Simulation summary

Q: What does HSE06 on r2SCAN geometries give for an O atom (bonded to 1 In, 1 Ga and 2 Zn; 2.58 Å from the defect) at an O vacancy (charge +2; the missing O was bonded to 2 Ga and 1 Zn; nearest metals Zn at 1.7 Å, Ga at 2.6 Å, Ga at 2.8 Å, Ga at 3.6 Å and Ga at 3.7 Å) in low-density amorphous InGaZnO₄ (5.24 g/cm³) (remark: such values missed their lab check; a learned potential made the glass; includes a lasting rearrangement of the glass)?
A: The ¹⁷O quadrupole coupling C_Q (eQV_zz/h) is 2.81 MHz.